Simulation summary

TlSmS2 in R-3m / HSE (remark: 4f levels left out) / calculated E_g (direct): 3.08 eV / calculated E_g (with SOC): 2.18 eV
CaCeTiN3 in C2/c / HSE / calculated E_g (direct): 1.96 eV / calculated E_g (with SOC): 1.92 eV
CuAlI4 in P-42c / HSE / calculated E_g (direct): 3.78 eV / calculated E_g (with SOC): 3.53 eV
Y2O2Te in I4/mmm / HSE / calculated E_g (direct): 3.04 eV / calculated E_g (with SOC): 1.62 eV / ρ_calc: 5.87 g cm⁻³ / energy relative to competing phases: -102 meV/atom